Simulation summary

Compound, Space group, Case, Method, Remark, Isotropic ⁹¹Zr HFCC [MHz]
HfZrO4, Pc, "Y on Hf's site, polar orthorhombic phase, Hf and Zr in alternate (001) planes, charge 0, spin 1/2, about C1 symmetry, nucleus: Zr with 7 O at 2.03 to 2.29 Å, 2.29 Å from the atom with the most spin", r2SCAN on HSE06 geometries, "a lower, rearranged state exists; the defect's images may have set the spin's place; the isotropic part is numerically unsure by about 3 MHz; the isotropic part lacks core polarization; in a test radical the isotropic part was over 25% off the all-electron value", 4.25
monoclinic ZrO2, P21/c, "Cl on O's site next to Mg on Zr's site, charge -2, spin 1/2, on the O site with 3 Zr at a mean 2.09 Å, about C1 symmetry, nucleus: Zr with 6 O at 2.12 to 2.29 Å and 1 Cl at 2.48 Å, with the most spin", HSE06, "hardly checked against measurements for such a metal; much of the isotropic part may be the PAW potential's error; the isotropic part is numerically unsure by about 3 MHz; the orbital term is left out, and may be large; the isotropic part lacks core polarization", 54.2